| Compound | Symmetry | System | Functional | Elastic Debye temperature [K] |
|---|---|---|---|---|
| hexagonal B2Nb | P6/mmm | with the lattice vectors of VB2 | r2SCAN+rVV10 | 1107 |